formula & symmetry & theory & enthalpy of formation [eV/atom] \\
\hline
TmCuO2 & P2/c & r2SCAN meta-GGA & -2.65 \\
rhombohedral Mn$_3$NaO$_7$ & R$\bar{3}$ & r2SCAN meta-GGA & -1.87 \\
rhombohedral KO$_2$Tl & R$\bar{3}$m & HSE06 hybrid DFT & -0.97 \\
rhombohedral Ag$_{32}$O$_{32}$PoS$_8$Te$_7$ & R3 & r2SCANh & -0.78 \\